compound & symmetry & system & functional & remark & result \\
\hline
2H-MoS$_{2}$ & - & P$_{\mathrm{S}}$-Re$_{\mathrm{Mo}}$ pair, 2H polytype, at the measured lattice, charge 0, atom: S with 1 Re at 2.38 Å and 2 Mo at 2.40 to 2.41 Å, 2.4 Å from the defect & r2SCAN meta-GGA & - & Bader charge of S (ground state) -0.57 e; change in the Bader charge of S (from the perfect crystal) 0.05 e \\
SiO$_{2}$(101) (α-cristobalite, 4.9 OCH$_{3}$ nm⁻²) & - & S atom (in C2H5S; bonded to C, and to C of the surface; accepting an H bond from O) of reacted EtSH (split into C3H8S (with CH3 from the slab, with no bond to the surface) and H (on O)), at a coverage of 0.61/nm² & r2SCAN on r2SCAN+rVV10 geometries & other products may be lower & Bader charge of S (ground state) -0.03 e; Bader charge of S (with the core hole, counting its charge) 0.00 e; adsorbate's gain of Bader electrons with the core hole (which overstates the charge transfer) 0.53 \\
wurtzite GaN & P63mc & S on N's site next to Zn on Ga's site, charge 0, atom: S with 3 Ga at 2.23 to 2.24 Å and 1 Zn at 2.27 Å, part of the defect & r2SCAN meta-GGA & - & Bader charge of S (ground state) -1.01 e \\
one additional S atom incorporated in an amorphous WN matrix & - & strongest binding site in one cell, W neighbor distances 2.34/2.44/2.53 Å & r2SCAN meta-GGA & a learned potential made the glass & Bader charge of S -0.84 e; rough partial volume of S 25.2 Å³; largest displacement of a host atom (one of N) 1.37 Å \\
MoN & Pnma, #62 & V_Mo–S complex, S coordinated by 5 Mo and 4 N, host N displaced from the lattice sites & r2SCAN meta-GGA & - & Bader charge of S -0.87 e; Bader volume of S 15.1 Å³ \\